First-principles data

At the RPBE level, Rh2Si [Pnma] (Co2Si-type structure, axes b < a < c, in tension along [010], other stresses relaxed) (remark: past the first instability in r2SCAN) shows a tensile Cauchy stress σ at a strain of 12.5% of 16.3 GPa, a tensile Cauchy stress σ at a strain of 15% of 17.7 GPa, a tensile Cauchy stress σ at a strain of 17.5% of 18.5 GPa, a tensile Cauchy stress σ at a strain of 18.8% of 18.2 GPa and a tensile Cauchy stress σ at a strain of 20% of 17.1 GPa.

According to RPBE, ordered P-for-N substitution (1 per 8 N sites) in TiN (titanium(III) nitride) [Fm-3m] (neutral Ti8N7P cell of symmetry Fm-3m, in tension along [100], other stresses relaxed) has a tensile Cauchy stress σ at a strain of 13.7% of 25.3 GPa, a tensile Cauchy stress σ at a strain of 15% of 25.3 GPa, a tensile Cauchy stress σ at a strain of 17.5% of 25.0 GPa and a tensile Cauchy stress σ at a strain of 20% of 24.4 GPa.